Computed values

* AsSbSTe₂ [R3m]: LDA formation energy -0.15 eV per atom
* AlCuPt₂ [P4/mmm], ε_[110] = +3%, uniaxial: WC computed band gap 0.00 eV
* GeSnPCl [R3m]: revTPSS density of states within about 0.2 eV of the Fermi level 0.100 states/eV per atom
* AlIn [P4/mmm]: r²SCAN density of states within about 0.2 eV of the Fermi level 0.408 states/eV per atom, mean Fermi velocity 14.68 10⁵ m/s
* diiron silicide [P6₃/mmc], at 6 GPa: LDA net magnetic moment 0.68 μB per atom
* Ir2NiCu [I4/mmm]: SCAN volume 12.3 Å³ per atom
* W₂SSeTe₂ [P3m1]: HSE06@PBE computed band gap 0.93 eV
* AlLaFe2O6 [R3]: GGA-PBE computed band gap 0.69 eV